Simulation summary

At the r2SCAN level, an In atom (bonded to 6 O; 3.93 Å from the defect) at interstitial H (charge -1; as a hydroxyl; nearest metals In at 2.7 Å, In at 2.8 Å, In at 2.9 Å, In at 3.2 Å and In at 3.7 Å) in amorphous In<sub>2</sub>O<sub>3</sub> (remark: not checked against measurements; a learned potential made the glass; metals trap two of the electrons, and in HSE06 such forms are almost never as stable as charge +1; without the cell's charged background, about 0.2 eV higher per unit of positive charge; with the core hole its sign may differ) shows an initial-state contribution to the In 1s binding energy shift from the average over In atoms in the defect-free film of -0.40 eV and a change in the atom's initial-state In 1s binding energy on introducing the defect of 0.00 eV. At the r2SCAN level, S-doped Au Σ5 (210)[001] symmetric tilt grain boundary (fcc) (on the Au site under the strongest compression, 1 solute/0.76 nm²) (remark: this method missed its lab check) shows an E<sub>seg</sub> vs. substitutional solute in bulk Au (E<sub>seg</sub> < 0: segregation favored) of -0.36 eV. According to transition-state theory on r2SCAN+rVV10, an isolated Cr adatom on the clean (010) surface of NiSi (space group Pnma, shortest axis b) (remark: this method missed its lab check on barriers; the adatom is metastable, as it's lower once it enters or rearranges the surface; the thin slab distorts; the surface is metastable, as it has a lower form) has a site-to-site jump frequency per path along the easiest direction at 25 °C of 0.0074 s⁻¹, a site-to-site jump frequency per path along the easiest direction at 100 °C of 7.3 s⁻¹, a site-to-site jump frequency per path along the easiest direction at 250 °C of 19000 s⁻¹ and a site-to-site jump frequency per path along the easiest direction at 400 °C of 1.5e+06 s⁻¹. At the r2SCAN+rVV10//rev-vdW-DF2 level, solid Mn(C5H5)(C3H2F2)(CO)2 (C3H2F2 has SMILES C=C=C(F)F) (molecular crystal, space group P-1, 2 formula units per primitive cell) (remark: the same calculation in rev-vdW-DF2 missed its lab check on differences between like compounds) shows a static-lattice sublimation energy of 101.3 kJ/mol and a solid-to-gas enthalpy change at 298 K of 96.3 kJ/mol. According to r2SCAN molecular dynamics, one impact of a neutral 15 eV Ar atom on WSe<sub>2</sub> (monolayer) (normally incident, impact parameters 0.51 Å (Se, at the top) and 1.48 Å (W, 1.7 Å below the top), 0 K, depth zero at the highest host atom, positive inward, negative outward) (remark: one trajectory, not a mean) has an E<sub>kin</sub>,proj(t = 56.8 fs) of 3.73 eV, an E<sub>kin</sub>,proj(t = 71.9 fs) of 4.02 eV, an E<sub>kin</sub>,proj(t = 86.4 fs) of 4.35 eV, an E<sub>kin</sub>,proj(t = 100.4 fs) of 4.48 eV and an E<sub>kin</sub>,proj(t = 114.4 fs) of 4.51 eV. According to r2SCAN + one-dimensional multiphonon theory with HSE06 coupling, N on O's site next to a vacancy of O in α-Al2O3 [R-3c] (net spin 0 μB at charge +1 and 1 μB at charge 0) (remark: such values missed their lab check badly, and real capture can be far faster) has a hole trapping cross-section at room temperature, direct multiphonon mechanism, trap charge 0 before capture of 5.3e-24 cm². According to PBEsol on r2SCAN geometries, vacancy-mediated migration of Sb in Ni<sub>2</sub>Al<sub>3</sub> [P-3m1] (initial Sb substitution on the Ni sublattice with an Ni vacancy, most stable pair places Sb on an Al site, chemical-potential bounds set by the pure elements or zero vacancy formation energy, no other compounds considered) (remark: the same calculation in r2SCAN missed its lab check; may not be converged with the cell's size; an upper bound; diffusion in real samples may be far faster) has an activation energy of diffusion with equilibrium vacancies, Ni-rich of 3.28 eV and an activation energy of diffusion with equilibrium vacancies, Al-rich of 1.72 eV. According to r2SCAN+rVV10, the band of the bend of OH bonded to Si (mixed with the Si-O stretch of OH bonded to Si; motion of the slab's own bonds; the 3rd highest in wavenumber of 3 such; one mode per cell) at the reacting site after the step Ta-O-H* + HfCl4 → Ta-O-HfCl3* + HCl (earlier: TaCl5 binds at O-H and loses Cl as HCl, then H2O replaces the grafted group's Cl with OH, releasing HCl (four times)) on hydroxylated α-cristobalite SiO<sub>2</sub>(101) (single silanols, 4.9 OH/nm²) (cell covering 1.6 square nanometres) (remark: such values missed their lab check in r2SCAN+rVV10; the product may have lower forms) has a harmonic frequency of 867 cm-1. At the PBE0-D3(BJ)//ωB97X-D3(BJ) level, the gas-phase oxidative addition Cu(hfac) + H2O → CuH(hfac)(OH) (hfac: hexafluoroacetylacetonate) (remark: the same calculation in ωB97M-V missed its lab check on activation energies; the saddle lies below the product) shows a ΔH‡ (298 K, singlet path, vs. separated reactants) of 106.8 kJ/mol. At the HSE06 level, H at an interstitial site complexed with an Al-for-Ti substitution in anatase titania (charge +1, spin 1/2, about Cs symmetry, nucleus: Al with 6 O at 1.84 to 1.98 Å, part of the defect, 1.92 Å from the atom with the most spin) (remark: a lower, rearranged state exists) shows a quadrupole coupling constant C<sub>Q</sub>(²⁷Al) of -2.87 MHz, a nuclear quadrupole coupling asymmetry η of 0.48, a spin density integrated over the atom's Voronoi cell of -0.007 electrons, an atomic s spin population ρ<sub>s</sub> (PAW sphere) of -0.002 electrons, a l = 1 component of the spin population in the atom's PAW sphere of -0.004 electrons and a N<sub>d</sub>↑ − N<sub>d</sub>↓ in the atom's PAW sphere of -0.002 electrons. According to r2SCAN, an O atom (bonded to 4 Ga; 3.47 Å from the defect) at an O vacancy (charge 0; the missing O was bonded to 3 Ga; nearest metals Ga at 1.4 Å, Ga at 1.8 Å, Ga at 2.2 Å, Ga at 2.8 Å and Ga at 3.0 Å) in amorphous Ga<sub>2</sub>O<sub>3</sub> (remark: such values missed their lab check; a learned potential made the glass) has a ¹⁷O C_Q of 2.38 MHz and an asymmetry parameter of the nuclear quadrupole interaction of 0.62. According to TASK on r2SCAN geometries, heavily zinc-doped AlP (F-43m, 1.5×10²¹ dopant atoms/cm³ on 6.25% of the aluminum sites) (periodic dopants in charge state q = 0, undoped lattice parameters from r2SCAN, w/o SOC) (remark: not checked against measurements) has a ratio of free-hole concentration to dopant concentration of 1. At the r2SCAN level, Ag substituting for Co at the coincidence interface of Si-terminated CoSi2(111) with β-Si3N4(0001) (most stable site, one solute atom per 0.49 nm², matched at 4:1 surface cells, rotated by 0°, Si3N4 strained by -1.2% and -1.2%) (remark: an idealized interface, with no sites tried inside the Si3N4) shows a solute-to-nearest-Si distance for the Ag solute of 2.49 Å, a solute-to-nearest-N distance for the Ag solute of 3.32 Å, a solute-to-nearest-Co distance for the Ag solute of 3.43 Å, a Bader charge of the Ag solute of -0.52 e and a V<sub>Voronoi</sub> of the Ag solute of 15.7 Å3. At the HSE06 level, N-decorated O vacancy near the interface of amorphous HfO<sub>2</sub> on amorphous SiO<sub>2</sub> (distance from interface 1 into the amorphous HfO<sub>2</sub>: 5.5 Å) (remark: one site in one model; not checked against measurements) shows an energy required to remove the N atom to a free neutral atom at fixed defect charge +1 of 3.48 eV, an energy required to remove the N atom to a free neutral atom at fixed defect charge 0 of 5.87 eV and an energy gain on capture of a free N atom (positive if bound), Fermi level at the a-HfO<sub>2</sub> conduction band minimum of 9.05 eV. At the r2SCAN on HSE06 geometries level, Si on Hf's site next to W on Hf's site in HfZrO4 [Pc] (polar orthorhombic phase, Hf and Zr in alternate (001) planes, charge -1, spin 3/2, about C1 symmetry, nucleus: O with 2 Zr at 2.00 to 2.14 Å and 1 W at 2.06 Å, 2.06 Å from the atom with the most spin) shows a spin density integrated over the atom's Voronoi cell of 0.103 electrons. According to rev-vdW-DF2 on r2SCAN+rVV10 geometries, one Ar atom in hydrogenated amorphous silicon carbonitride (SiCN:H) with 21% H (modelled as Si46N32C26H28) (at one cell's bottleneck, in a ring of 10 Si, 6 C and 4 N atoms, centred 1.69 Å from the nearest atom of the undisturbed glass, closest contact Ar to H 2.24 Å) (remark: not checked against measurements; the glass is a bond-switching model) has a permeation activation energy E<sub>P</sub> (maximum along the most favorable pathway through the glass, measured from the free gas) of 0.90 eV and an E<sub>a</sub> for diffusion (highest transition state on the easiest route through the glass vs. the most stable site) of 1.03 eV. According to G0W0@ωB97X-D3(BJ)//ωB97X-D3(BJ), gaseous As(OH)(OiPr)2 (name: hydroxydiisopropoxyarsine) has an ionization energy of occupied level 1, counted from the highest, degenerate levels grouped of 9.9 eV, an ionization energy of occupied level 2, counted from the highest, degenerate levels grouped of 10.4 eV, an ionization energy of occupied level 3, counted from the highest, degenerate levels grouped of 11.0 eV, an ionization energy of occupied level 4, counted from the highest, degenerate levels grouped of 12.0 eV, an ionization energy of occupied level 5, counted from the highest, degenerate levels grouped of 12.4 eV and an ionization energy of occupied level 6, counted from the highest, degenerate levels grouped of 12.7 eV. According to harmonic transition-state theory on optB88-vdW//rev-vdW-DF2, the reaction (CH3)2NNH2* → N(CH3)2* + NH2* on Ru(0001) precovered with 9.8 O per nm² (1.02 nm² cell) (remark: the same calculation in rev-vdW-DF2 missed its lab check on clean surfaces' barriers; any barrier to entering the layer is left out; may be too fast, as any rise to the separated fragments isn't counted) has a log10(reaction probability per collision from the gas) at 300 °C, site blocking by the layer ignored of 0.0. According to RPBE on r2SCAN geometries, Ge impurity in iridium dioxide [P4<sub>2</sub>/mnm] (chemical potentials bounded by the elemental phases or spontaneous vacancy formation, competing compounds not considered) (remark: the same calculation in r2SCAN missed its lab check) has an Ir-rich equilibrium activation enthalpy of diffusion via V_Ir, with its most stable site as the zero of energy of 6.30 eV and a Q (V_Ir mechanism, equilibrium, O-rich, from the most stable site) of 4.47 eV. At the B3LYP-D4/C-PCM with no outer waters level, [Mn(C<sub>6</sub>H<sub>4</sub>O<sub>2</sub>)(OH)(H<sub>2</sub>O)<sub>2</sub>]⁻ dissolved in water (distorted trigonal bipyramidal, sextet, ligand bound by 2 phenolic O; ligand, in any protonation state: catecholate) shows a d(O–H) of the most positively charged hydrogen of 0.971 Å, a vibrational ZPE of 378.6 kJ/mol and a CN of Mn of 5. According to HSE06, a missing O atom complexed with a C-for-O substitution in monoclinic hafnia [P2<sub>1</sub>/c] (O sites: CN = 3 to Hf, d<sub>avg</sub> = 2.08 Å, and CN = 3 to Hf, d<sub>avg</sub> = 2.08 Å, M = 1 μB (q = +3), 0 μB (q = +2), metastable at q = +2) (remark: it has rearranged away from the named sites; one charge is never the lowest (negative U)) has a trap level E<sub>t</sub> − E<sub>v</sub> (2+/3+) of 2.87 eV and a trap depth E<sub>c</sub> − E<sub>t</sub> (2+/3+) of 2.85 eV. At the HSE06//r2SCAN+rVV10 level, Cl-exchanged Ge(110):H (one H per top Ge atom) with 6.6 H per nm² converted to Cl (simulation cell with a 1.36 nm² cross-section parallel to the surface) (remark: r2SCAN+rVV10 missed its lab check on level shifts) shows a surface-modification-induced change in vacuum level relative to the electrostatic potential at the slab center of 1.64 eV. At the PBEsol ΔSCF on r2SCAN+rVV10 geometries level, an N atom (in C10H24N3W; bonded to C and W, and to Al of the surface) of reacted W(NtBu)2(NMe2)2 (split into C10H24N3W (on Al and N) and C2H6N (on Al)) on bare AlN(10-10) (coverage 0.59 per nm²) (remark: its lab check passed, but had no case like this; other products may be lower) shows a N 1s BE (vs. E<sub>vac</sub> of the adsorbate-free surface, one-point calibration to experiment) of 402.76 eV and a XPS chemical shift of N 1s from the substrate component of 1.41 eV. According to r2SCAN+rVV10, a freestanding (111)-oriented Hf<sub>0.5</sub>Zr<sub>0.5</sub>O<sub>2</sub> thin film 6 cation layers thick, cut from the ferroelectric orthorhombic Pca2_1 phase (polar axis c, Hf and Zr in alternate planes, with 1 × (OH⁻ added on the positive face and H⁺ added on the negative face), doped with 2 La for Hf and 1 O vacancy per 45 Å² cell, dopants in the middle layers) (remark: not checked against measurements; the doped film is only metastable) has a solution energy (hexagonal La<sub>2</sub>O<sub>3</sub> consumed, monoclinic HfO<sub>2</sub> formed) of 0.360 eV per La. According to detailed balance with unit sticking on RPBE//rev-vdW-DF2, N<sub>2</sub>H<sub>4</sub>(ads) on Ir(100) (remark: the same calculation in rev-vdW-DF2 missed its lab check on binding energies) has a base-10 logarithm of the desorption rate constant in s⁻¹ at 200 °C of 7.3, a base-10 logarithm of the desorption rate constant in s⁻¹ at 300 °C of 9.0 and a base-10 logarithm of the desorption rate constant in s⁻¹ at 400 °C of 10.2. At the r2SCAN on r2SCAN+rVV10 geometries level, the reaction P-O + HCl → P-Cl + H-O of one molecule with one P-O bond in borophosphosilicate glass with three B and two P to 14 Si (modelled as Si28B6P4O75) (at one 1.56 Å bond picked as typical, with the attacked P bonded to 4 O, and the leaving O to 1 P and 1 Si at an angle of 138° to the bond) (remark: the same calculation in r2SCAN+rVV10 missed its lab check on reaction energies; the glass is a bond-switching model) shows an energy of reaction from the separated gas molecule and glass, negative when energetically favored of 0.86 eV. At the binary-encounter-Bethe (BEB) theory on G0W0 levels//ωB97X-D3(BJ) level, gaseous Hf(OMe)3 (name: trimethoxohafnium) (remark: not checked against measurements) shows a total electron-impact ionization cross section at 8 eV of 0.472 Å², a total electron-impact ionization cross section at 10 eV of 0.936 Å², a total electron-impact ionization cross section at 12 eV of 1.97 Å², a total electron-impact ionization cross section at 15 eV of 3.86 Å², a total electron-impact ionization cross section at 20 eV of 8.02 Å² and a total electron-impact ionization cross section at 30 eV of 13.8 Å². At the r2SCAN+rVV10 level, a gain peak (mostly the scissor of BH2 bonded to Ge) in the infrared difference spectrum (after less before, reacting groups only, field normal to the surface, 20 cm-1 line width) of the step BH3(g) → BH2* + H* (at two bonded surface atoms (bare Ge and bare Ge)) on otherwise H-terminated Si(110) (cell covering 1.3 square nanometres) (remark: not checked against measurements; the product may have lower forms) shows an integrated absorption intensity A gained per cell, as for one IR line of equal height of 15 km/mol. At the r2SCAN+rVV10//rev-vdW-DF2 level, breakdown of SiHN(CH<sub>3</sub>)<sub>2</sub> already adsorbed on Si/Ti-terminated Ti<sub>5</sub>Si<sub>3</sub>(0001) into N(CH<sub>3</sub>)<sub>2</sub>* and SiH* (remark: the same calculation in rev-vdW-DF2 missed its lab check; run without spin, with rev-vdW-DF2's change with spin added; the program warned about an electronic state) shows an activation barrier relative to the adsorbed reactant of 1.12 eV. At the RPBE//rev-vdW-DF2 level, AlI on Al/Cu-terminated θ-CuAl<sub>2</sub>(101) (remark: the same calculation in rev-vdW-DF2 missed its lab check on binding energies) shows a Gibbs free energy change on adsorption (harmonic) at 200 °C and 10 Pa of -0.52 eV, a Gibbs free energy change on adsorption (harmonic) at 300 °C and 10 Pa of -0.28 eV and a Gibbs free energy change on adsorption (harmonic) at 400 °C and 10 Pa of -0.04 eV. At the PBEsol level, polar orthorhombic ZrO<sub>2</sub> (space group Pca2_1) with 3.12% of the cations replaced by La and 1.56% of the anions replaced by H (σ = 0, Zr<sub>31</sub>LaO<sub>63</sub>H SQS (one configuration), monodomain, direction 1 = longest axis, direction 3 = +P defined from the fluorite structure) (remark: not checked against measurements) shows an elastic constant C<sub>11</sub> of 350 GPa, an elastic constant C<sub>22</sub> of 365 GPa, an elastic constant C<sub>33</sub> of 353 GPa, an elastic constant C<sub>23</sub> of 124 GPa, an elastic constant C<sub>13</sub> of 109 GPa and an elastic constant C<sub>12</sub> of 142 GPa. According to r2SCAN+rVV10//rev-vdW-DF2, the reaction RhCl3* → RhCl2* + Cl* on Rh(111) precovered with 23.8 B per nm² (1.01 nm² cell) (remark: the same calculation in rev-vdW-DF2 missed its lab check on clean surfaces' barriers; the layer has a lower arrangement that the search missed; the saddle has no imaginary mode on a rigid slab; the surface itself rearranges; counts from the reactant's rearranged layer; the saddle is mainly another motion than the bond's breaking; the slab's lower magnetic state isn't used; the clean surface's value is doubtful) has a difference in gas-referenced transition-state energy between the covered and clean surfaces (covered − clean) of -0.68 eV.